Simulation summary

Q: What does r2SCAN with spin–orbit coupling give for SnAg2F6 (P21/c)?
A: The spin-orbit-induced spin splitting in the valence band is 0.00 meV, the spin-splitting parameter α of the valence band is 0.00 eV Å, the spin splitting of the conduction band is 0.00 meV and the spin-splitting coefficient α for conduction electrons is 0.00 eV Å.